Task: estimate the r²SCAN result for Al4ZnNi in P4/mmm (spin-orbit: if heavy).
Answer: r2SCAN resistivity of a square wire of width 8 nm at 300 K, including any spin-orbit correction 13.2 μΩ cm

Q: What does r²SCAN give for the (1 7 0) face of Al4Cu3Si4 in Ibam?
A: The surface formation energy is 1.01 J/m².